First-principles data

When interstitial O near the interface of amorphous HfO2 on amorphous InGaZn4O7 (2.4 Å into the amorphous HfO2 from interface 1, bonded to 3 Hf + 1 O at charge +2, bonded to 4 Hf at charge -2) is calculated with hybrid DFT (HSE06) (remark: one site in one model; one charge is only metastable; includes a wider rearrangement of the stack; the defect moves or rebonds away from this site; not converged with the cell's size; this method missed its lab check), the 0/-1 CTL referenced to the VBM of amorphous InGaZn4O7 is 2.95 eV, the E_c − E(0/-1), amorphous InGaZn4O7 is -0.48 eV, the 0/-1 CTL referenced to the VBM of amorphous HfO2 is 2.77 eV and the E_c − E(0/-1), amorphous HfO2 is 2.78 eV.
We ran hybrid DFT (HSE06) on substitutional N on an O site near the amorphous Al2O3/amorphous InGaZn4O7 interface (6.4 Å into the amorphous InGaZn4O7 from interface 1, at a site bonded to 1 Ga + 1 In + 2 Zn) (remark: one site in one model; a metastable level; the glass itself may hold the carrier; this method missed its lab check) and found that its 0/-1 CTL referenced to the VBM of amorphous InGaZn4O7 is 0.92 eV, its E_c − E(0/-1), amorphous InGaZn4O7 is 1.55 eV, its 0/-1 CTL referenced to the VBM of amorphous Al2O3 is 0.59 eV and its E_c − E(0/-1), amorphous Al2O3 is 4.84 eV.